Simulation summary

## Si$_{30}$BC$_{28}$N (space group P3), temperature: 300, carriers: electrons, doping: 19
DFT-r2SCAN results
μ$_e$ (AMSET, 300 K, second-best axis): 1837 cm² V⁻¹ s⁻¹
Fröhlich scattering fraction for electrons in the impurity-free crystal at 300 K: 57 %
Fröhlich scattering rate for electrons in the pristine material at 300 K: 1.5 per ps
electron drift mobility μ computed using AMSET at a carrier density of 10¹⁹ cm⁻³ and 300 K: 141 cm² V⁻¹ s⁻¹
electrical conductivity at an electron concentration of 10¹⁹ cm⁻³ and 300 K (AMSET): 226 S/cm
AMSET-calculated best-axis power factor (PF) at 300 K, maximized over electron concentration: 39.2 μW/(cm K²)

## V$_2$O$_5$·3H$_2$O (space group C2)
r2SCAN+rVV10 results
mean atomic volume: 11 Å³/atom

## Sc2Se3 (space group Fddd), (010) surface
DFT-r2SCAN results
E$_{vac}$ − E$_{VBM}$: 5.6 eV

## Cd$_2$O$_4$C (space group Pnma)
DFT-r2SCAN results
computed bandgap energy: 2.1 eV

## Cu$_{17}$S$_8$ (space group P2)
r2SCAN+rVV10 results
mean atomic volume: 14 Å³/atom

## (001) Sn$_2$InCuCo$_2$Ta$_2$Ti surface (space group Imm2), no spin
DFT-r2SCAN results
remark: may be polar
surface energy per unit area: 2.2 J/m²

## (10$\bar{1}$1) Pt$_3$B surface (space group P6$_3$22)
DFT-r2SCAN results
E$_{vac}$ − E$_F$: 5.4 eV

## Ti3Co4Be7Si (space group Fm-3m), (100) surface, no spin
DFT-r2SCAN results
surface energy per unit area: 2.6 J/m²